formula  symmetry  system  functional  remark  result
monoclinic HfO₂  -  Si-S pair (Si_Hf–S_O), charge +1, spin 1/2, on the O site with 4 Hf at a mean 2.20 Å, about C1 symmetry, nucleus: S with 1 Si at 2.18 Å, 1 O at 2.35 Å and 3 Hf at 2.57 to 2.76 Å, part of the defect and with the most spin  r2SCAN on HSE06 geometries  this charge is never the stable one; the sign means little, as η is near 1  ³³S NQCC -24.1 MHz
hydroxylated anatase TiO₂(001) at a terminal OH coverage of 4.7 nm⁻²  -  surface O atom (bonded to 2 Ti, and to Ti of the adsorbate; 1.1 Å below the adsorbate-free surface's top heavy atom) beside the adsorbed product of the step O-H* + Ti(OMe)4 → O-Ti(OMe)3* + MeOH, θ = 0.78 nm⁻²  r2SCAN+rVV10  the real surface's full reconstruction is left out; the product may have lower forms  shortest O–Ti bond length 1.96 angstrom; maximum O–Ti bond length 2.37 angstrom; bond length between surface O and adsorbate Ti 1.88 angstrom
AlN  -  Ti-Li pair (Ti_Al–Li_Al), charge +1, spin 1, about C1 symmetry, nucleus: N with 3 Al at 1.89 to 1.92 Å and 1 Li at 2.16 Å, with the most spin  HSE06  the ground state is unsure  isotropic ¹⁴N hfcc 9.85 MHz; nitrogen-14 anisotropic hyperfine parameter (A∥ − a)/2 17.5 MHz; e²Qq/h (¹⁴N) 5.64 MHz; ηQ 0.03; spin density integrated over the atom's Voronoi cell 0.752 electrons; local s-channel spin population (PAW-sphere projection) 0.017 electrons
NiSi  Pnma  (110) surface, MnP-type structure, axes b < a < c, 16.8 Å slab, relaxed in the 1×1 cell, a corrugated cut whose sides interlock by 0.40 Å, with Si outermost on both sides, for the Ni atom 0.46 Å below the outermost atom  r2SCAN  -  z − z_bulk (z along the outward surface normal) -0.23 angstrom; in-plane displacement from the bulk position 0.21 angstrom; Bader effective charge Q -0.55 e; closest Ni-Si contact 2.197 angstrom
regular O atom near the interface of SiO2 on Si0.75Ge0.25(001) strained to Si  -  0.2 Å into the Si0.75Ge0.25 from interface 2, total charge +1, reaction: H in a bond of the channel → H on the interface's O  HISS  one path at one site in one model; more than one step, with one saddle converged; not checked against measurements  forward energy barrier 1.81 eV; activation energy of the reverse reaction 1.81 eV
GaN(0001) covered with ¾ Cl per top-layer Ga  -  one impact of a neutral 25 eV Kr atom, θ = 0° from the surface normal, impact parameter b = 1.42 Å (Cl, height 1.8 Å) and 0.16 Å (Ga, depth 0.1 Å), T_slab = 0 K, depth = 0 at the topmost host atom, negative above  r2SCAN molecular dynamics  one trajectory, not a mean  E_kin,slab(t = 66.5 fs) 10.36 eV; E_kin,slab(t = 145.1 fs) 8.84 eV; E_kin,slab(t = 209.7 fs) 9.51 eV; E_kin,slab(t = 285.5 fs) 8.53 eV; E_kin,slab(t = 330.4 fs) 7.57 eV; E_kin,slab(t = 372.5 fs) 7.09 eV
Ir(111), with a quarter layer of O in fcc hollows (2×2)  -  F atom (bonded to Ta; F-Ta 1.88 Å) of intact adsorbed TaF5, coverage 0.98 per nm²  RPBE ΔSCF on r2SCAN+rVV10 geometries  its lab check passed, but had no case like this; a bond of the surface opens  F 1s BE (vs. EF, one-point calibration to experiment) 683.57 eV
initially bare Rh(100), after adsorbing 10.5 Br per nm²  -  reaction Br(g) → Br(surface), 1.15 nm² cell  rev-vdW-DF2//r2SCAN+rVV10  r2SCAN+rVV10 missed its lab check; a rebuilt layer, which a real surface needn't reach; r2SCAN+rVV10's magnetism here may be an artefact  average reaction energy from zero to this coverage -2.80 eV
C  Fd3̄m  C-Sn pair (Cᵢ–Sn_C), charge -1, Cs symmetry, local vibrational mode: the 4th highest of 5 found about its light atoms, mostly of atoms other than the defect's C  r2SCAN  the defect has a further local mode, which wasn't calculated  harmonic frequency ω 1481 cm-1
a-GaZnO (Ga:Zn = 1:1)  -  Ga atom (bonded to 5 O; 2.45 Å from the defect) at an O vacancy holding two H (charge +2; as one H on metal and a hydroxyl; the missing O was bonded to 2 Ga and 1 Zn; nearest metals Ga at 1.7 Å, Ga at 1.9 Å, Zn at 2.3 Å, Zn at 2.7 Å and Ga at 3.4 Å)  r2SCAN  not checked against measurements; a learned potential made the glass; without the cell's charged background, about 0.2 eV higher per unit of positive charge; with the core hole its sign may differ  ΔEB(Ga 1s, initial state) with respect to the pristine-film Ga average 0.13 eV; defect-induced initial-state shift in the Ga 1s binding energy of the same atom 0.42 eV
c-BN  -  Mg-C pair (Mg_B–C_B), charge +1, spin 1/2, about Cs symmetry, nucleus: B with 4 N at 1.52 to 1.57 Å, 1.52 Å from the atom with the most spin  HSE06  -  nuclear quadrupole coupling constant of ¹¹B 0.40 MHz; ηQ 0.31; spin density integrated over the atom's Voronoi cell -0.006 electrons; local s-channel spin population (PAW-sphere projection) -0.004 electrons; p-projected spin magnetization within the atom's PAW sphere -0.008 electrons
a-Y₂O₃  -  reaction Y-O + NH3 → Y-NH2 + H-O of one molecule with one Y-O bond, isolated glass, no molecule, typical Y–O bond 2.44 Å, attacked Y with 6 O, leaving O bonded to 4 Y, angles to the bond 100°, 106° and 142°  r2SCAN+rVV10  a learned potential made the glass  Bader effective charge of the Y being attacked 2.21 e; Bader charge of the leaving oxygen -1.47 e
p(2×2) asymmetric-dimer reconstruction of clean Ge(100)  -  F atom (bonded to W, and to Ge of the surface) of intact adsorbed WF6, θ = 0.78 nm⁻²  r2SCAN on r2SCAN+rVV10 geometries  partly dissociated, with a bond stretched by over 18%  ground-state partial charge on F from Bader analysis -0.71 e; final-state partial charge on F from Bader analysis, including the charge of the core hole -0.04 e; adsorbate Bader electron gain in the core-hole state (overstates charge transfer) 0.29
paraguanajuatite (Bi₂Se₃)  -  Sb-on-Se substitution, Wyckoff position 6c, coordinated by 3 Bi at an average distance of 2.85 Å  r2SCAN+rVV10 with HSE06 band edges  a further charge may be stable; a charge may not be stable; this method missed its lab check  maximum stable charge state 5 e; lowest charge state that is stable -1 e
baddeleyite (ZrO₂)  -  Fe-on-Zr substitution, defect conc. 1E20/cm3, q = -1, 5 unpaired e⁻, directional avg., excl. free-carrier scattering  PBEsol (partly with r2SCAN force constants) + T-matrix and Boltzmann transport  the same calculation in r2SCAN missed its lab check on dopants that give free carriers; the defect's scattering is probably a little low; leaves out scattering by the defect's spin or reorientation; the host's anharmonic force constants fit less well than usual  decrease in the lattice contribution to the thermal conductivity at 300 K 14 %; increase in thermal resistivity at 300 K 15 m K/kW
amorphous Ga₂O₃  -  Ga atom (bonded to 4 O; 3.17 Å from the defect) at an O vacancy (charge 0; the missing O was bonded to 3 Ga; nearest metals Ga at 1.6 Å, Ga at 1.7 Å, Ga at 1.8 Å, Ga at 3.2 Å and Ga at 3.4 Å)  LAK on r2SCAN geometries  such values missed their lab check; a learned potential made the glass; the sign means little, as η is near 1  ⁷¹Ga C_Q 15.0 MHz